Simulation summary

According to r2SCAN+D3(BJ), AlNbO₄ (P2/c) has a wavenumber of the lowest-lying optical phonon at the Brillouin zone centre (negative if imaginary) of 157.8 cm⁻¹, a mean high-frequency relative permittivity of 4.640 and a long-wavelength index of refraction (isotropic average) of 2.154.